Relaxed structures from a DFT study of interstitial Li at the Lomer edge dislocation in Ge (Fd-3m)

They can include metastable forms and reference structures, such as a clean host or a free molecule. Learned potentials proposed many of the starting structures, and made any amorphous part.

The defect in the dipole's cell (Ge560Li, net moment 0.2 μB), relaxed in r2SCAN:
561
Lattice="19.962 -20.1924 -2.0262 19.9653 20.1924 1.9898 0 0 16.0607" pbc="T T T"
Ge 20.054 -18.034 -0.016
Ge 22.158 -16.589 -0.02
Ge 18.182 -16.541 -0.015
Ge 20.492 -12.269 -0.017
Ge 24.503 -12.273 -0.023
Ge 16.586 -12.21 -0.013
Ge 12.657 -12.086 -0.011
Ge 26.572 -10.851 -0.025
Ge 10.643 -10.763 -0.01
Ge 14.661 -10.764 -0.013
Ge 18.56 -10.793 -0.015
Ge 22.503 -10.822 -0.02
Ge 8.648 -6.772 -0.008
Ge 12.644 -6.771 -0.012
Ge 16.521 -6.608 -0.013
Ge 20.396 -6.495 -0.018
Ge 24.424 -6.462 -0.023
Ge 28.548 -6.323 -0.026
Ge 32.668 -6.323 -0.03
Ge 10.645 -5.474 -0.01
Ge 6.784 -5.264 -0.008
Ge 14.509 -5.264 -0.012
Ge 18.359 -5.058 -0.016
Ge 22.337 -5.037 -0.02
Ge 26.395 -4.967 -0.024
Ge 34.822 -4.966 -0.033
Ge 30.608 -4.803 -0.029
Ge 9.402 -1.31 -0.009
Ge 11.894 -1.31 -0.01
Li 30.589 -1.221 -0.029
Ge 5.639 -0.822 -0.004
Ge 15.655 -0.821 -0.015
Ge 1.611 -0.747 -0.002
Ge 19.68 -0.749 -0.018
Ge 23.702 -0.702 -0.02
Ge 37.51 -0.699 -0.036
Ge 27.758 -0.54 -0.026
Ge 33.447 -0.538 -0.033
Ge 19.689 -19.442 1.99
Ge 22.338 -15.156 1.988
Ge 18.36 -15.127 1.994
Ge 20.399 -13.695 1.99
Ge 24.429 -13.739 1.985
Ge 16.518 -13.582 1.994
Ge 10.645 -9.426 1.998
Ge 14.662 -9.424 1.994
Ge 18.56 -9.399 1.993
Ge 22.501 -9.371 1.988
Ge 26.57 -9.35 1.983
Ge 30.608 -9.341 1.98
Ge 8.631 -8.103 2
Ge 12.657 -8.102 1.996
Ge 16.588 -7.979 1.994
Ge 20.491 -7.921 1.99
Ge 24.504 -7.923 1.987
Ge 28.583 -7.834 1.983
Ge 10.647 -4.173 1.998
Ge 6.872 -3.903 2
Ge 14.424 -3.903 1.996
Ge 18.175 -3.642 1.991
Ge 22.151 -3.607 1.988
Ge 26.245 -3.508 1.98
Ge 34.969 -3.505 1.972
Ge 30.608 -3.273 1.993
Ge 8.875 -2.598 1.998
Ge 12.42 -2.599 1.998
Ge 5.194 -2.219 2.003
Ge 16.102 -2.217 1.993
Ge 20.051 -2.153 1.99
Ge 24.06 -2.11 1.99
Ge 37.157 -2.11 1.974
Ge 28.202 -1.965 1.988
Ge 33.008 -1.967 1.981
Ge 8.278 1.971 2.002
Ge 13.017 1.97 1.995
Ge 4.11 2.112 2.006
Ge 17.181 2.113 1.99
Ge 21.193 2.158 1.989
Ge 25.134 2.233 1.997
Ge 36.074 2.233 1.987
Ge 28.832 2.607 1.999
Ge 32.377 2.605 1.998
Ge 10.647 3.24 1.999
Ge 6.306 3.496 2.002
Ge 14.986 3.499 1.994
Ge 19.091 3.608 1.991
Ge 23.062 3.654 1.989
Ge 26.823 3.907 1.981
Ge 34.385 3.907 1.977
Ge 30.605 4.179 1.98
Ge 8.622 7.823 2
Ge 12.67 7.824 1.997
Ge 16.749 7.921 1.993
Ge 20.759 7.926 1.988
Ge 24.664 7.983 1.984
Ge 28.595 8.106 1.982
Ge 10.646 9.332 1.998
Ge 14.681 9.344 1.995
Ge 18.749 9.373 1.991
Ge 22.691 9.401 1.985
Ge 26.59 9.427 1.983
Ge 24.738 13.584 1.984
Ge 16.833 13.734 1.993
Ge 20.862 13.699 1.989
Ge 22.9 15.135 1.986
Ge 18.921 15.157 1.99
Ge 20.052 -18.035 3.998
Ge 22.156 -16.59 3.995
Ge 18.176 -16.547 3.999
Ge 20.492 -12.269 3.999
Ge 24.503 -12.273 3.993
Ge 16.586 -12.211 4.002
Ge 12.657 -12.086 4.004
Ge 26.572 -10.851 3.991
Ge 10.643 -10.763 4.005
Ge 14.661 -10.764 4.002
Ge 18.56 -10.793 4
Ge 22.502 -10.822 3.995
Ge 8.648 -6.772 4.007
Ge 12.644 -6.771 4.004
Ge 16.521 -6.608 4.002
Ge 20.396 -6.495 3.997
Ge 24.428 -6.457 3.992
Ge 28.551 -6.315 3.988
Ge 32.664 -6.314 3.984
Ge 10.645 -5.474 4.006
Ge 6.784 -5.264 4.008
Ge 14.509 -5.264 4.003
Ge 18.359 -5.058 3.999
Ge 22.338 -5.037 3.997
Ge 26.398 -4.958 3.995
Ge 34.818 -4.958 3.986
Ge 30.607 -4.789 4.013
Ge 9.402 -1.31 4.006
Ge 11.894 -1.31 4.005
Ge 5.638 -0.822 4.011
Ge 15.656 -0.821 4.001
Ge 1.609 -0.747 4.014
Ge 19.683 -0.749 3.998
Ge 23.713 -0.696 3.998
Ge 37.5 -0.693 3.981
Ge 27.813 -0.55 3.998
Ge 33.398 -0.548 3.991
Ge 7.867 0.555 4.009
Ge 13.428 0.557 4.003
Ge 3.763 0.695 4.014
Ge 17.53 0.699 3.998
Ge 21.561 0.753 3.996
Ge 25.583 0.828 3.996
Ge 35.628 0.827 3.985
Ge 29.358 1.306 3.996
Ge 31.851 1.306 3.995
Ge 10.647 4.775 4.006
Ge 6.439 4.957 4.011
Ge 14.852 4.958 4.002
Ge 18.911 5.039 3.998
Ge 22.886 5.067 3.997
Ge 26.743 5.268 3.991
Ge 34.47 5.268 3.987
Ge 30.608 5.479 3.99
Ge 8.597 6.307 4.008
Ge 12.696 6.309 4.005
Ge 16.822 6.457 4.001
Ge 20.849 6.501 3.997
Ge 24.729 6.611 3.991
Ge 28.608 6.774 3.99
Ge 32.606 6.776 3.986
Ge 14.685 10.845 4.003
Ge 18.753 10.824 3.999
Ge 22.694 10.796 3.993
Ge 26.592 10.767 3.991
Ge 24.667 12.214 3.992
Ge 16.751 12.271 4.002
Ge 20.764 12.273 3.996
Ge 12.671 12.359 4.006
Ge 19.107 16.59 3.999
Ge 23.086 16.551 3.995
Ge 21.209 18.039 3.996
Ge 19.687 -19.443 6.005
Ge 22.337 -15.156 6.003
Ge 18.359 -15.129 6.007
Ge 20.398 -13.697 6.005
Ge 24.429 -13.739 6
Ge 16.518 -13.582 6.009
Ge 10.645 -9.426 6.013
Ge 14.662 -9.424 6.01
Ge 18.56 -9.399 6.008
Ge 22.503 -9.369 6.002
Ge 26.571 -9.347 5.997
Ge 30.608 -9.337 5.995
Ge 8.631 -8.103 6.015
Ge 12.657 -8.102 6.011
Ge 16.588 -7.979 6.009
Ge 20.491 -7.921 6.006
Ge 24.505 -7.921 6.001
Ge 28.584 -7.829 5.998
Ge 10.647 -4.173 6.013
Ge 6.872 -3.903 6.015
Ge 14.424 -3.902 6.011
Ge 18.176 -3.641 6.006
Ge 22.154 -3.604 6.003
Ge 26.26 -3.497 6
Ge 34.955 -3.494 5.992
Ge 30.607 -3.23 6.001
Ge 8.874 -2.598 6.014
Ge 12.42 -2.6 6.013
Ge 5.193 -2.219 6.018
Ge 16.103 -2.218 6.008
Ge 20.052 -2.154 6.006
Ge 24.065 -2.111 6.004
Ge 37.151 -2.111 5.988
Ge 28.229 -1.97 6
Ge 32.983 -1.971 5.993
Ge 8.277 1.971 6.017
Ge 13.017 1.971 6.01
Ge 4.109 2.112 6.022
Ge 17.182 2.113 6.005
Ge 21.195 2.157 6.003
Ge 25.141 2.224 6.002
Ge 36.068 2.225 5.992
Ge 28.831 2.603 5.999
Ge 32.38 2.601 5.999
Ge 10.647 3.24 6.014
Ge 6.306 3.496 6.018
Ge 14.986 3.498 6.01
Ge 19.093 3.607 6.006
Ge 23.069 3.648 6.003
Ge 26.824 3.904 5.997
Ge 34.384 3.904 5.993
Ge 30.606 4.174 5.995
Ge 8.623 7.824 6.016
Ge 12.67 7.825 6.012
Ge 16.749 7.922 6.008
Ge 20.759 7.926 6.004
Ge 24.665 7.982 5.999
Ge 28.595 8.105 5.997
Ge 10.646 9.333 6.015
Ge 14.681 9.344 6.011
Ge 18.749 9.373 6.007
Ge 22.691 9.401 6.001
Ge 26.59 9.427 5.999
Ge 24.737 13.585 5.999
Ge 16.829 13.739 6.008
Ge 20.861 13.7 6.004
Ge 22.899 15.134 6.002
Ge 18.92 15.158 6.006
Ge 20.052 -18.035 8.012
Ge 22.156 -16.59 8.01
Ge 18.176 -16.547 8.013
Ge 20.493 -12.268 8.012
Ge 24.504 -12.272 8.008
Ge 16.586 -12.211 8.016
Ge 12.657 -12.086 8.018
Ge 10.643 -10.763 8.02
Ge 14.661 -10.764 8.017
Ge 18.56 -10.793 8.015
Ge 22.503 -10.821 8.009
Ge 26.573 -10.849 8.005
Ge 8.648 -6.772 8.023
Ge 12.644 -6.771 8.019
Ge 16.521 -6.608 8.017
Ge 20.397 -6.494 8.012
Ge 24.428 -6.456 8.007
Ge 28.556 -6.309 8.004
Ge 32.659 -6.308 8
Ge 10.645 -5.474 8.021
Ge 6.783 -5.264 8.023
Ge 14.509 -5.264 8.019
Ge 18.359 -5.058 8.014
Ge 22.338 -5.037 8.011
Ge 26.398 -4.959 8.006
Ge 34.817 -4.958 7.997
Ge 30.607 -4.777 8.001
Ge 9.402 -1.31 8.021
Ge 11.894 -1.31 8.02
Ge 5.638 -0.822 8.026
Ge 15.656 -0.821 8.016
Ge 1.608 -0.747 8.029
Ge 19.684 -0.748 8.013
Ge 23.715 -0.695 8.01
Ge 37.498 -0.692 7.994
Ge 27.818 -0.552 8.004
Ge 33.393 -0.551 7.998
Ge 7.867 0.555 8.024
Ge 13.428 0.556 8.018
Ge 3.763 0.695 8.029
Ge 17.53 0.698 8.013
Ge 21.563 0.752 8.01
Ge 25.589 0.826 8.007
Ge 35.623 0.825 7.997
Ge 29.358 1.308 8.002
Ge 31.851 1.308 8.002
Ge 10.647 4.775 8.021
Ge 6.439 4.957 8.025
Ge 14.852 4.959 8.017
Ge 18.912 5.039 8.013
Ge 22.888 5.064 8.009
Ge 26.742 5.267 8.005
Ge 34.471 5.267 8
Ge 30.608 5.477 8.002
Ge 8.597 6.307 8.023
Ge 12.695 6.309 8.02
Ge 16.822 6.457 8.016
Ge 20.851 6.499 8.011
Ge 24.729 6.61 8.006
Ge 28.608 6.773 8.004
Ge 32.606 6.774 8.001
Ge 14.683 10.848 8.018
Ge 18.752 10.826 8.013
Ge 22.694 10.796 8.008
Ge 26.592 10.767 8.006
Ge 24.667 12.214 8.007
Ge 16.749 12.274 8.016
Ge 20.763 12.273 8.011
Ge 12.669 12.365 8.021
Ge 19.104 16.592 8.014
Ge 23.085 16.552 8.01
Ge 21.207 18.038 8.011
Ge 19.689 -19.442 10.019
Ge 22.338 -15.156 10.017
Ge 18.361 -15.127 10.018
Ge 20.399 -13.695 10.018
Ge 24.429 -13.739 10.014
Ge 16.518 -13.582 10.024
Ge 10.645 -9.426 10.028
Ge 14.662 -9.424 10.025
Ge 18.561 -9.399 10.023
Ge 22.502 -9.369 10.018
Ge 26.571 -9.347 10.013
Ge 30.608 -9.337 10.01
Ge 8.631 -8.103 10.03
Ge 12.657 -8.102 10.026
Ge 16.588 -7.979 10.024
Ge 20.491 -7.921 10.02
Ge 24.505 -7.921 10.015
Ge 28.584 -7.828 10.009
Ge 10.647 -4.173 10.028
Ge 6.872 -3.903 10.03
Ge 14.424 -3.902 10.026
Ge 18.176 -3.641 10.021
Ge 22.154 -3.604 10.017
Ge 26.259 -3.497 10.012
Ge 34.955 -3.494 10.003
Ge 30.606 -3.228 10
Ge 8.875 -2.598 10.029
Ge 12.42 -2.6 10.028
Ge 5.193 -2.219 10.033
Ge 16.103 -2.218 10.023
Ge 20.052 -2.154 10.02
Ge 24.065 -2.111 10.017
Ge 37.151 -2.111 10
Ge 28.227 -1.97 10.009
Ge 32.984 -1.97 10.002
Ge 8.277 1.971 10.032
Ge 13.017 1.97 10.025
Ge 4.109 2.112 10.036
Ge 17.182 2.113 10.02
Ge 21.195 2.158 10.017
Ge 25.141 2.224 10.011
Ge 36.068 2.224 10.002
Ge 28.831 2.603 10.006
Ge 32.38 2.601 10.005
Ge 10.647 3.24 10.029
Ge 6.306 3.495 10.032
Ge 14.986 3.498 10.024
Ge 19.093 3.607 10.02
Ge 23.069 3.647 10.016
Ge 26.824 3.904 10.011
Ge 34.384 3.904 10.008
Ge 30.606 4.174 10.009
Ge 8.623 7.825 10.03
Ge 12.67 7.826 10.027
Ge 16.748 7.922 10.023
Ge 20.759 7.927 10.017
Ge 24.664 7.982 10.014
Ge 28.595 8.105 10.011
Ge 10.646 9.335 10.029
Ge 14.68 9.346 10.025
Ge 18.748 9.374 10.021
Ge 22.691 9.401 10.016
Ge 26.59 9.427 10.013
Ge 24.737 13.585 10.014
Ge 16.828 13.74 10.023
Ge 20.86 13.7 10.019
Ge 22.899 15.134 10.017
Ge 18.919 15.158 10.02
Ge 20.053 -18.034 12.026
Ge 22.158 -16.589 12.025
Ge 18.182 -16.54 12.026
Ge 20.492 -12.269 12.027
Ge 24.503 -12.273 12.022
Ge 16.586 -12.211 12.031
Ge 12.657 -12.086 12.033
Ge 26.572 -10.851 12.019
Ge 10.643 -10.763 12.036
Ge 14.661 -10.764 12.032
Ge 18.56 -10.793 12.03
Ge 22.502 -10.822 12.024
Ge 8.648 -6.772 12.037
Ge 12.644 -6.771 12.034
Ge 16.521 -6.608 12.032
Ge 20.396 -6.494 12.027
Ge 24.428 -6.457 12.023
Ge 28.55 -6.315 12.02
Ge 32.665 -6.315 12.016
Ge 10.645 -5.474 12.036
Ge 6.784 -5.264 12.038
Ge 14.509 -5.264 12.034
Ge 18.359 -5.058 12.029
Ge 22.338 -5.037 12.024
Ge 26.397 -4.958 12.019
Ge 34.819 -4.957 12.01
Ge 30.607 -4.79 11.987
Ge 9.402 -1.31 12.036
Ge 11.894 -1.31 12.035
Ge 5.638 -0.822 12.041
Ge 15.656 -0.821 12.031
Ge 1.609 -0.747 12.043
Ge 19.683 -0.749 12.027
Ge 23.712 -0.696 12.023
Ge 37.501 -0.693 12.007
Ge 27.813 -0.55 12.012
Ge 33.397 -0.549 12.005
Ge 7.867 0.555 12.039
Ge 13.427 0.557 12.033
Ge 3.763 0.695 12.044
Ge 17.53 0.699 12.028
Ge 21.561 0.753 12.025
Ge 25.583 0.828 12.018
Ge 35.628 0.826 12.008
Ge 29.358 1.306 12.008
Ge 31.851 1.305 12.008
Ge 10.647 4.775 12.036
Ge 6.439 4.957 12.04
Ge 14.852 4.959 12.031
Ge 18.911 5.039 12.027
Ge 22.886 5.067 12.021
Ge 26.742 5.268 12.018
Ge 34.47 5.267 12.014
Ge 30.608 5.479 12.013
Ge 8.597 6.308 12.037
Ge 12.695 6.309 12.034
Ge 16.821 6.457 12.03
Ge 20.849 6.501 12.025
Ge 24.729 6.611 12.021
Ge 28.607 6.774 12.019
Ge 32.606 6.776 12.015
Ge 14.683 10.848 12.033
Ge 18.752 10.826 12.029
Ge 22.694 10.796 12.023
Ge 26.592 10.767 12.021
Ge 24.667 12.214 12.022
Ge 16.749 12.274 12.03
Ge 20.763 12.273 12.025
Ge 12.67 12.365 12.032
Ge 19.104 16.592 12.028
Ge 23.085 16.552 12.025
Ge 21.207 18.038 12.026
Ge 19.693 -19.44 14.035
Ge 22.338 -15.156 14.033
Ge 18.36 -15.127 14.037
Ge 20.399 -13.695 14.035
Ge 24.429 -13.739 14.03
Ge 16.519 -13.581 14.04
Ge 10.645 -9.426 14.043
Ge 14.662 -9.424 14.04
Ge 18.56 -9.399 14.038
Ge 22.501 -9.371 14.032
Ge 26.57 -9.35 14.027
Ge 30.608 -9.341 14.025
Ge 8.631 -8.103 14.045
Ge 12.657 -8.102 14.042
Ge 16.588 -7.979 14.039
Ge 20.491 -7.921 14.035
Ge 24.504 -7.923 14.029
Ge 28.583 -7.834 14.025
Ge 10.647 -4.173 14.044
Ge 6.872 -3.903 14.045
Ge 14.424 -3.903 14.041
Ge 18.175 -3.642 14.036
Ge 22.151 -3.606 14.032
Ge 26.246 -3.507 14.033
Ge 34.969 -3.504 14.024
Ge 30.608 -3.275 14.007
Ge 8.875 -2.598 14.044
Ge 12.42 -2.599 14.043
Ge 5.194 -2.219 14.049
Ge 16.102 -2.217 14.039
Ge 20.051 -2.153 14.035
Ge 24.059 -2.11 14.031
Ge 37.157 -2.11 14.014
Ge 28.203 -1.965 14.022
Ge 33.009 -1.966 14.016
Ge 8.278 1.971 14.047
Ge 13.017 1.971 14.04
Ge 17.181 2.113 14.035
Ge 21.193 2.158 14.031
Ge 25.134 2.233 14.016
Ge 36.074 2.233 14.007
Ge 28.831 2.607 14.005
Ge 32.378 2.605 14.005
Ge 10.647 3.24 14.044
Ge 6.306 3.496 14.047
Ge 14.986 3.499 14.039
Ge 19.091 3.608 14.035
Ge 23.062 3.654 14.03
Ge 26.823 3.907 14.027
Ge 34.385 3.907 14.023
Ge 30.605 4.179 14.023
Ge 8.622 7.824 14.045
Ge 12.67 7.825 14.042
Ge 16.749 7.921 14.038
Ge 20.759 7.926 14.033
Ge 24.664 7.982 14.029
Ge 28.595 8.105 14.026
Ge 10.646 9.333 14.042
Ge 14.681 9.344 14.04
Ge 18.749 9.373 14.035
Ge 22.691 9.401 14.031
Ge 26.59 9.427 14.029
Ge 24.737 13.585 14.029
Ge 16.829 13.739 14.039
Ge 20.861 13.7 14.034
Ge 22.899 15.135 14.032
Ge 18.92 15.158 14.034
Ge 4.11 2.112 14.051
Ge 13.427 0.557 16.048
Ge 17.528 0.699 16.043
Ge 21.556 0.756 16.041
Ge 25.542 0.856 16.037
Ge 35.666 0.853 16.027
Ge 29.331 1.337 16.032
Ge 31.874 1.336 16.032
Ge 14.852 4.958 16.047
Ge 18.911 5.039 16.043
Ge 22.887 5.067 16.039
Ge 26.742 5.269 16.035
Ge 34.47 5.269 16.03
Ge 30.607 5.479 16.032
Ge 12.695 6.309 16.049
Ge 16.821 6.457 16.046
Ge 20.849 6.501 16.041
Ge 24.728 6.612 16.037
Ge 28.607 6.775 16.035
Ge 32.606 6.776 16.031
Ge 14.685 10.844 16.047
Ge 18.753 10.824 16.043
Ge 22.694 10.796 16.039
Ge 26.592 10.767 16.036
Ge 24.667 12.214 16.037
Ge 16.751 12.271 16.044
Ge 20.763 12.273 16.041
Ge 12.671 12.359 16.048
Ge 19.107 16.59 16.043
Ge 23.086 16.551 16.04
Ge 21.209 18.039 16.041
Ge 7.868 0.555 16.055
Ge 3.765 0.696 16.059
Ge 10.647 4.775 16.052
Ge 6.439 4.957 16.056
Ge 8.597 6.307 16.053
